Simulation summary

formula	space group	system	functional	shear modulus [GPa]	Young's modulus [GPa]
BaSc2(SeO3)4	P-1	-	r2SCAN+rVV10	24	62
Na4LiH5	Immm	-	r2SCAN meta-GGA	23	53
Fe5Ga2Si	I4/mmm	-	r2SCAN meta-GGA	73	190
CoNi3	P6_3/mmc	-	r2SCAN meta-GGA	79	211
Ag2SnF7	C2/c	-	r2SCAN+rVV10	25	65
B2 MnRh	-	-	r2SCAN meta-GGA	66	175
Sr6Y2Ga4O15	P2/c	-	r2SCAN meta-GGA	47	121
Pd4B	C2/c	-	r2SCAN meta-GGA	38	107
NaCa2	P4/nmm	-	r2SCAN meta-GGA	7	19
LaNbSi	P4/nmm	no spin	r2SCAN meta-GGA	21.5	58.2
Cu3TaTe4	P-43m	-	r2SCAN meta-GGA	23	57
Nb3Ga2	P4/mbm	-	r2SCAN meta-GGA	107	268
Al7BN8	Cm	-	r2SCAN meta-GGA	139	344
brannerite-type MnV2O6	C2/m	-	r2SCAN+U+rVV10	55	141
CaSeO3	P21	-	r2SCAN meta-GGA	15	37
CuAuSn	I4/mmm	-	DFT (PBEsol)	35	95
CaCd2Sb2	P-3m1	-	r2SCAN+rVV10	23	60
CaTiF5	C2/c	-	r2SCAN+U+rVV10	29	78
Hf2AlB6	P6/mmm	-	r2SCAN meta-GGA	163	395
AgMgGaSe3	Cm	-	r2SCAN meta-GGA	16	45
Ti3Tc2Sn	P-3m1	-	DFT (PBEsol)	80	210
hexagonal Fe3Ge	-	-	r2SCAN meta-GGA	55.7	147
MnPt7	Fm-3m	-	r2SCAN meta-GGA	69	191
NiPd	R-3m	-	r2SCAN meta-GGA	80	210